Q: What does ωB97M-V/SMD//B3LYP-D4 give for the third transition state in the aqueous cleavage of the Si-Si bond of SiH2(OH)-SiH3 (a cluster model of silicon) by OH⁻ (3 further explicit waters, etchant at 1 mol/L, associative path; at this point: H transfer)?
A: The charge of the central Si in Knizia's intrinsic atomic orbital scheme is 1.35 e and the leaving Si atom charge (IAO) is -0.05 e.

Task: estimate the CCSD(T)//ωB97X-D3(BJ) result for the gas-phase dissociative ionization e⁻ + Hf(MeCp) → Hf + MeCp⁺ + 2 e⁻ (remark: not checked against measurements; spin-contaminated; an atom's spin-orbit lowering may be too small; a ground state's spin is unsure).
Answer: 0 K thermochemical threshold energy 12.42 eV

Task: estimate the rev-vdW-DF2 result for the decomposition of surface-bound AlHBr<sub>2</sub> to surface-bound AlBr<sub>2</sub> and hydrogen adatom on W(110) (remark: this method missed its lab check).
Answer: energy barrier for the surface reaction from the adsorbed initial state 0.21 eV and E<sub>TS</sub> relative to the gas-phase reactant -2.78 eV

Task: estimate the DFT-r2SCAN result for Ba on Hf's site in HfO2 (space group Pca21) (remark: the spin is unsure).
Answer: number of unpaired spins in charge state 0 2, number of unpaired spins in charge state -1 1, number of unpaired spins in charge state -2 0.0 and Ba site-projected magnetic moment inside the PAW augmentation sphere, defect charge 0 0.07 μB

Q: What does RPBE give for Mn diffusing along the Σ11 (113)[1-10] STGB of fcc Cu (remark: the same calculation in r2SCAN missed its lab check)?
A: The energy barrier for migration along [1-10] of the pair formed by Mn on a Cu site and a Cu vacancy is 0.43 eV and the energy barrier for migration along [33-2] of the pair formed by Mn on a Cu site and a Cu vacancy is 0.83 eV.

Task: estimate the r2SCAN+rVV10 result for SiPh(OMe)3 adsorbed on bare TiN(100) (molecularly adsorbed at 0.56 per nm²).
Answer: q<sub>ads</sub> (Bader, net) -1.11 e and ΔΦ<sub>ads</sub> -0.23 eV

Task: estimate the DFT-r2SCAN result for low-density a-InGaZnO<sub>4</sub> (5.53 g/cm³) with interstitial H (avg. over O sites with 1 O–In, 2 O–Ga and 1 O–Zn bonds) (remark: a learned potential made the glass; not checked against measurements).
Answer: ΔE vs the average O site for the +1 charge state 0.22 eV

Task: estimate the B3LYP-D4/C-PCM result for aqueous Si-N acid hydrolysis of Si(NHSiH<sub>3</sub>)(NH<sub>2</sub>)<sub>2</sub>-NHSiH<sub>3</sub> (SiN cluster model) with H<sub>3</sub>O⁺ (explicit solvation by 3 further H2O, 1 mol dm⁻³ etchant, by an associative mechanism) (remark: this method missed its lab check; probably overstates the barrier, as another protonated group would leave first; ωB97M-V's Si-N barriers are far below those from measured etch rates).
Answer: Gibbs free energy at 25 °C of the upper point relative to the lower point (points taken from the ωB97M-V barrier) 60.8 kJ/mol